S substituting for Si at the coincidence interface of C54 TiSi2(001) with Ta-terminated WC-type TaN(0001), substituting for Si 3.3 Å from the interface plane, one solute atom per 1.38 nm², matched at 7:19 surface cells, rotated by 4.2°, TaN strained by -1.2% and -1.8%, with a the shortest axis and c the longest by r²SCAN (remark: not checked against measurements; an idealized interface, with no sites tried inside the TaN; the host has moments that may be an artifact) → energy of the segregated solute minus that of the solute on a substitutional site in bulk TiSi₂ -0.53 eV
hydroxylated α-Al₂O₃(0001) termination with 15.3 μ-OH/nm², Al atom (in AlCl; bonded to Cl, and to 3 O of the surface) of the adsorbed product of the step O-H* + O-AlMeCl* → (O)2AlCl* + CH4 (earlier: AlMe2Cl monomer binds at O-H and loses Me as CH4), at a coverage of 0.73/nm² by r²SCAN+rVV10 (remark: the product may have lower forms) → internuclear distance of the aluminum-chlorine bond 2.15 Å, min. Al-O bond length (to surface) 1.71 Å, longest Al–O(surf) bond length 1.84 Å, z − z(top heavy atom of the adsorbate-free surface) 0.6 Å
an isolated pair of neutral Be and Y atoms, lowest electronic state found, relative to the separate atoms by scalar-relativistic CCSD(T) (remark: not checked against measurements) → interaction energy at a separation of 0.8 Å 92.65 eV, interaction energy at a separation of 0.9 Å 60.58 eV, interaction energy at a separation of 1 Å 39.61 eV, interaction energy at a separation of 1.1 Å 26.10 eV, interaction energy at a separation of 1.2 Å 17.53 eV, interaction energy at a separation of 2 Å 1.244 eV
gaseous MoCl3(PMe3)2⁻, anion of: trichlorobis(trimethylphosphine)molybdenum by ωB97M-V//ωB97X-D3(BJ) → ground-state 2S + 1 value 3
amorphous In-Ga-Zn oxide (In:Ga:Zn = 3:1:1), O atom (neighbours Ga at 1.84 Å (which has 5 O), Zn at 1.97 Å (5 O), In at 2.17 Å (6 O), In at 2.20 Å (4 O); 3.68 Å from the defect) at an O vacancy holding one H (charge -1; as H on metal; the missing O was bonded to 3 In; nearest metals In at 1.8 Å, In at 1.9 Å, In at 2.1 Å, Ga at 3.5 Å and In at 3.7 Å) by HSE06 ΔSCF on r²SCAN geometries (remark: not checked against measurements; a learned potential made the glass; it may ionize in a larger cell; metals trap two of the electrons, and in HSE06 such forms are almost never as stable as charge +1; without the cell's charged background, about 0.2 eV higher per unit of positive charge) → O 1s XPS binding energy shift vs. the mean over O atoms in the defect-free film -0.14 eV
Ba₂Pd₅Ge₄ (space group Cmce), after r2SCAN structural relaxation, unit cell with c < a < b by LAK → ρ₀λ product along a (constant mean free path approximation) 29.1 ×10⁻¹⁶ Ω m², ρλ along the b axis at constant λ 42.1 ×10⁻¹⁶ Ω m², (ρ₀λ)_c, constant mean free path 21.2 ×10⁻¹⁶ Ω m², ρλ product (constant mean free path, from the direction-averaged conductivity) 28.5 ×10⁻¹⁶ Ω m²
H-covered Si(001)-2×1, reaction SiHCl3(g) + H* → SiHCl2* + HCl(g) (exchange with a surface group; the two bonds swap partners) at a surface Ge atom next to Si, 2.36 nm² cell by ωB97M-V//r²SCAN+rVV10 (remark: not checked against measurements) → pre-reaction adsorption energy, negative when bound -0.34 eV, reaction energy from separated reactants to separated products 0.40 eV, reaction energy from separated reactants to adsorbed products, before desorption 0.21 eV, desorption energy of the gaseous product 0.19 eV
5-layer stack of H-MoTe2 in AbA CaC AbA CaC AbA stacking, site letters run upward through the stack, cations lowercase and anions uppercase by optB86b-vdW (remark: not checked against measurements) → interlayer distance between the facing atomic planes of layers 1 and 2 from the bottom 3.449 Å, interlayer distance between the facing atomic planes of layers 2 and 3 from the bottom 3.451 Å, interlayer distance between the facing atomic planes of layers 3 and 4 from the bottom 3.451 Å, interlayer distance between the facing atomic planes of layers 4 and 5 from the bottom 3.449 Å